Simulation summary

alpha-gallium nitride, V(Ga) center, charge 0, spin 3/2, about C3v symmetry, nucleus: Ga with 4 N at 1.92 to 1.95 Å, 1.92 Å from the atom with the most spin, mean of 3 alike
functional: HSE06
remark: the isotropic part lacks core polarization
isotropic ⁶⁹Ga hyperfine coupling a: -29.4 MHz
axial ⁶⁹Ga hyperfine coupling b (A∥ = a + 2b): 0.99 MHz

β-gallium oxide, N(i) center, charge +1, spin 1, about Cs symmetry, nucleus: Ga with 5 O at 1.91 to 2.09 Å and 1 N at 2.04 Å, 2.04 Å from the atom with the most spin, mean of 2 alike
functional: r2SCAN on HSE06 geometries
remark: the isotropic part lacks core polarization; in a test radical the isotropic part was over 25% off the all-electron value
isotropic ⁶⁹Ga hyperfine coupling a: 77.2 MHz
axial ⁶⁹Ga hyperfine coupling b (A∥ = a + 2b): 9.63 MHz